Calculated properties

interfacial-region C adatom dangling bond, hollow site, 3 × Si back bonds, SiO2 on polar 4H-SiC, model 3, 0.5 Å into the amorphous SiO2 from interface 1, the Si face, (0001), of 4H-SiC against SiO2, total charge 0, reaction: C• + H2 → C-H + H
functional: RPBE
remark: one path at one site in one model; the reactants have a lower arrangement; the same calculation in HSE06 missed its lab check
energy of the initial state relative to the neutral dangling bond alone and H2 in the gas: 0.74 eV